DFT results

HSE06 gives RuZn2 (space group P4/mmm, tetragonal) an average volume per atom of 17.2 Å3/atom. PET-MAD-S 1.6 (machine-learned potential) predicts that Ta5Zn (space group P-62m, hexagonal) has an average volume per atom of 17.8 Å3/atom.